an O vacancy near the interface of monoclinic HfO2(001) on amorphous SiO2, 0.5 Å into the monoclinic HfO2 from interface 2, at a site bonded to 2 Hf + 1 Si by HSE06 hybrid DFT (remark: one site in one model; this method missed its lab check) => transition level above valence band of monoclinic HfO2 (0/-1) 5.19 eV, transition level below conduction band of monoclinic HfO2 (0/-1) 0.49 eV, transition level above valence band of amorphous SiO2 (0/-1) 5.80 eV, transition level below conduction band of amorphous SiO2 (0/-1) 1.67 eV